monoclinic PtMoO₄ (platinum molybdenum oxide) in P2/c, in the NiMoO₄ lattice / DFT-PBEsol / DOS within ~0.4 eV of E_F 0.267 states/eV per atom
trigonal Sr₂MgS₃ (strontium magnesium sulfide) in P3̄m1 / DFT-PBEsol (remark: without LO-TO splitting) / top zone-centre optical mode 312 cm-1
monoclinic Nb₃VSe₁₀ (niobium vanadium selenide) in Pm, (001) in-plane biaxial strain of +2%, no out-of-plane cell relaxation / HSE06+D3(BJ) / computed minimum direct energy gap 0.501 eV
MgFeIr in Imma, spins up-up-down-down / DFT-PBEsol / net spin moment 0.00 μB/atom
tetragonal germanium monosulfide in P4/nmm / hybrid DFT (HSE06) / median ħω of optical transitions 2.947 eV
orthorhombic Hf₃ZnO (hafnium zinc oxide) in Cmcm / r2SCAN+rVV10 (remark: doubtful: it includes the strain energy of another functional's geometry) / formation energy from the elements -1.26 eV atom⁻¹
monoclinic Ga₂Si₂O₇ in C2/m, -3.6% [001] uniaxial strain / DFT (LDA) / m_e* 0.40 m₀
hexagonal Y₃MnAl₃Sn₂ intermetallic in P6̄2m / DFT-PBEsol / mean atomic volume 21.1 A^3/atom